We ran TASK on an N vacancy with added F near the interface of Si3N4 on the polar faces of GaN (3.9 Å into the GaN from interface 1, the Ga face, (0001), of GaN against Si3N4) (remark: one site in one model; shallow levels aren't counted) and found that its stable charge state at the VBM of GaN is 2 e and its equilibrium charge state with EF at the conduction band edge of GaN is 0.00 e.

We ran DFT (r2SCAN) on N vacancy close to the GaN(1-100)/SiO2 interface (4.4 Å from interface 1 on the GaN side, site with 4 Ga neighbors) (remark: one site in one model; shallow levels aren't counted) and found that its stable charge state at the VBM of GaN is 1 e and its equilibrium charge state with EF at the conduction band edge of GaN is 0.00 e.

We ran hybrid DFT (HSE06) on O on N's site with added H near the interface of pseudomorphic Al0.25Ga0.75N on GaN(0001) (3.4 Å into the Al0.25Ga0.75N from interface 1, the Ga face, (0001), of GaN against Al0.25Ga0.75N) (remark: one site in one model; shallow levels aren't counted; its depth differs with its charge) and found that its stable charge state at the VBM of GaN is 2 e and its equilibrium charge state with EF at the conduction band edge of GaN is 0.00 e.